First-principles data

Within GGA-PBEsol, the (100) surface of Nb-W compound NbW (space group Cmmm, orthorhombic) (6.4 Å thin film) is found to have an average nearest-neighbour interatomic distance of 2.642 Å, a slab thickness d between the centres of the outermost atoms of 4.756 Å and a shortest nearest-neighbor distance of 2.608 Å.